With PBEsol, we obtain for the band of the Si-O stretch of OH bonded to Si (mixed with the bend of OH bonded to Si; motion of the slab's own bonds; 5 modes per cell) at the reacting site before the step O-SiMe3* + ZrCl4 → O-ZrCl3* + SiMe3Cl (earlier: SiMe3(NMe2) binds at O-H and loses NMe2 as HNMe2) on α-cristobalite SiO2(101) with a single-silanol density of 4.9 nm⁻² (1.6 nm² cell) (remark: not checked against measurements; rough, from few k-points) an IIR per cell (in-plane, x + y) of 490 km/mol.